With PET-MAD-S 1.6 (machine-learned potential), we obtain for CNNbW (P4/mmm, No. 123) (lattice fixed to that of TiNbCN) an elastic constant C11 of 349.0 GPa, an elastic constant C12 of 358.1 GPa, an elastic constant C13 of 147.8 GPa, an elastic constant C33 of 615.4 GPa and an elastic constant C44 of 34.48 GPa.

Calculations on InGaSe2 (P4/mmm) with GGA-PBEsol yield a volume of 23.2 Å³/atom.